Computed values

r2SCAN+rVV10 on rescaled PBEsol geometries predicts that adsorbed atomic H on the (111) surface of Pt (space group Fm-3m) (unreconstructed, with the A step (close-packed, with a square microfacet), on the vicinal (557) surface with terraces 13.6 Å wide, one H per 8.3 Å of step, with H at the step, bonded to 2 Pt of the step's edge) (remark: not checked against measurements; a single point with large forces left, so relaxing it would change the energy) has a relative energy ΔE with respect to the most favorable terrace site of -0.16 eV.
r²SCAN predicts that an O atom (bonded to 3 In; 3.77 Å from the defect) at an O vacancy (charge 0; the missing O was bonded to 2 In and 1 Zn; nearest metals Zn at 1.7 Å, In at 1.7 Å, In at 2.1 Å, In at 3.2 Å and In at 3.4 Å) in amorphous In-Zn oxide (In:Zn = 1:1) (remark: such values missed their lab check; a learned potential made the glass) has an electric quadrupole coupling constant C_Q of the O-17 nucleus of 5.37 MHz and an electric field gradient asymmetry parameter of 0.51.